{"formula": "α-cristobalite SiO₂(101) surface with 4.9 single silanol groups per nm²", "case": "O atom (in C5H13O2Si; bonded to C and Si; accepting an H bond from O; one of 2 alike) of the adsorbed product of the step O-H* + Si(nPr)(OMe)3 → O-Si(nPr)(OMe)2* + MeOH, at a coverage of 0.61/nm²", "xc": "HSE06 ΔSCF on r²SCAN+rVV10 geometries", "remark": "its lab check passed, but had no case like this; the product may have lower forms", "O 1s binding energy (referenced to the vacuum level of the adsorbate-free surface, calibrated to one measured line) [eV]": 538.31, "EB(O 1s) − EB(substrate O 1s) [eV]": 0.36}
{"formula": "bare α-Al₂O₃ (0001) substrate", "case": "surface O atom (bonded to 3 Al, and to Ga of the adsorbate; level with the adsorbate-free surface's top heavy atom; one of 3 alike) beside reacted GaMe3 (split into CH3Ga (on O) and 2 × CH3 (on Al)), at a coverage of 0.73/nm²", "xc": "r²SCAN ΔSCF on r²SCAN+rVV10 geometries", "remark": "its lab check passed, but had no case like this; other products may be lower", "O 1s binding energy (referenced to the vacuum level of the adsorbate-free surface, calibrated to one measured line) [eV]": 535.97, "EB(O 1s) − EB(substrate O 1s) [eV]": 0.63, "initial-state component of the O 1s binding energy shift with respect to the substrate line [eV]": 0.72, "O 1s final-state shift vs. the substrate line [eV]": -0.09}
{"formula": "surface-hydroxylated m-HfO₂(-111) (2.3 OH_t and 2.3 OH_br per nm²)", "case": "O atom (in C9H24HfN3O3; bonded to 2 O, and to Hf of the surface) of the adsorbed product of the step O-Hf(NEtMe)3* + O3 → O-Hf(NEtMe)2(NMeCHMe-OOOH)* (earlier: Hf(NEtMe)4 binds at O-H and loses NEtMe as HNEtMe), at a coverage of 0.76/nm²", "xc": "r²SCAN ΔSCF on r²SCAN+rVV10 geometries", "remark": "its lab check passed, but had no case like this; the product may have lower forms; less sure, as electrons probably drifted into a level that the hole pulls down", "O 1s binding energy (referenced to the vacuum level of the adsorbate-free surface, calibrated to one measured line) [eV]": 540.41, "EB(O 1s) − EB(substrate O 1s) [eV]": 5.20, "O 1s final-state shift vs. the substrate line [eV]": 0.20}